DFT results

*N2H4 + *F → *NH2NH + *HF on Ru(0001) by harmonic transition-state theory on rev-vdW-DF2 (remark: this method missed its lab check on barriers; a lower minimum than the products' lies just after the saddle) → log10 kb (s⁻¹ per site, unit coverages) at 300 °C 9.3
dissociation of SiH3N(C(CH3)(NCH3))(CH3)* into Me-amd* and SiH3* on Ir(111), Me-amd: N,N'-dimethylacetamidinate by harmonic transition-state theory on r2SCAN+rVV10//rev-vdW-DF2 (remark: the same calculation in rev-vdW-DF2 missed its lab check on barriers; it probably has a faster way to split; only an estimate, as no saddle converged; a reactant or product has no intact minimum) → log10 kb (s⁻¹ per site, unit coverages) at 300 °C -9.4
the reaction N2H4* → 2 NH2* on Mo(110) precovered with 8.9 Cl per nm², 1.12 nm² cell by harmonic transition-state theory on RPBE//rev-vdW-DF2 (remark: the layer rearranges into a higher form than its reference, and a lower one may exist) → log10 kb (s⁻¹ per site, unit coverages) at 300 °C -8.1
the reaction Al(acac)(CH3)* → Al(acac)* + CH3* on Al/Co-terminated CoAl(110), acac: acetylacetonate by harmonic transition-state theory on r2SCAN+rVV10//rev-vdW-DF2 (remark: the same calculation in rev-vdW-DF2 missed its lab check on barriers; the slab's lower magnetic state isn't used) → log10 kb (s⁻¹ per site, unit coverages) at 300 °C 8.3
Langmuir–Hinshelwood step NH3* + F* → NH2* + HF* on the Al-terminated (110) face of γ-TiAl by harmonic transition-state theory on rev-vdW-DF2 (remark: this method missed its lab check on barriers) → log10 kb (s⁻¹ per site, unit coverages) at 300 °C 8.0
surface step cyclo[CH(SiI2)CHCHCHCH]* → (Cp)* + SiI2* on the Si-terminated C54-TiSi2(111) surface by harmonic transition-state theory on optB88-vdW//rev-vdW-DF2 (remark: the same calculation in rev-vdW-DF2 missed its lab check on barriers; the surface itself rearranges) → log10 kb (s⁻¹ per site, unit coverages) at 300 °C 8.3
the reaction Rh(MeCp)(chd)* → Rh(cyclo[C(CH2)CHCHCHCH])(chd)* + H* on Rh(111), chd: 1,3-cyclohexadiene by harmonic transition-state theory on RPBE//rev-vdW-DF2 → log10 kb (s⁻¹ per site, unit coverages) at 300 °C 0.9, base-10 logarithm of the reactive sticking coefficient at 300 °C -12.7
BBB* → B2* + B* on the Si-terminated tetragonal MoSi2(112) surface by harmonic transition-state theory on r2SCAN+rVV10//rev-vdW-DF2 (remark: the same calculation in rev-vdW-DF2 missed its lab check on barriers; the surface itself rearranges; an adsorbed atom has sunk below the surface; the saddle has no imaginary mode on a rigid slab; the barrier may be too low, as DFT didn't follow the whole path) → log10 kb (s⁻¹ per site, unit coverages) at 300 °C 5.9
Al(CH3)Cl* → Al(CH3)* + Cl* on W(110) by harmonic transition-state theory on rev-vdW-DF2 (remark: this method missed its lab check on barriers) → log10 kb (s⁻¹ per site, unit coverages) at 300 °C 9.2
formation of Mo(NH2)* and H2O* from Mo(NH2)(OH)* and H* on the (001) facet of β-Mo2N terminated by both molybdenum and nitrogen by harmonic transition-state theory on optB88-vdW//rev-vdW-DF2 (remark: the same calculation in rev-vdW-DF2 missed its lab check on barriers; a much lower path may exist) → log10 kb (s⁻¹ per site, unit coverages) at 300 °C 8.0
AlCl2* + CuCl* -> AlCl3* + Cu* on Al-terminated θ-CuAl2 (001) by harmonic transition-state theory on rev-vdW-DF2 (remark: this method missed its lab check on barriers; the surface itself rearranges; a lower minimum than the products' lies just after the saddle) → log10 kb (s⁻¹ per site, unit coverages) at 300 °C 9.3
the reaction SiHN(C(CH3)(NCH(CH3)2))(CH(CH3)2)* → iPr-amd* + SiH* on Ni/Si-terminated NiSi(111), iPr-amd: N,N'-diisopropylacetamidinate by harmonic transition-state theory on optB88-vdW//rev-vdW-DF2 (remark: the same calculation in rev-vdW-DF2 missed its lab check on barriers; the saddle has no imaginary mode on a rigid slab) → log10 kb (s⁻¹ per site, unit coverages) at 300 °C 1.4
WO2Cl* → WOCl* + O* on the Si-terminated tetragonal WSi2(112) surface by harmonic transition-state theory on RPBE//rev-vdW-DF2 (remark: the surface itself rearranges; the saddle has no imaginary mode on a rigid slab) → log10 kb (s⁻¹ per site, unit coverages) at 300 °C 2.7